Simulation summary

At the DFT (PBEsol) level, triclinic Al5InWO12 (space group P1) ((001) plane strained biaxially by -0.5%) (remark: doubtful) shows a hole effective mass mh* harmonically averaged over directions of 3.373 mₑ.